First-principles data

Formula; Space group; Case; Theory; Mean in-plane stress, positive in tension [GPa]
In2GaTe3; P-3m1; +1% biaxial strain in the (0001) plane; r2SCAN; 0.570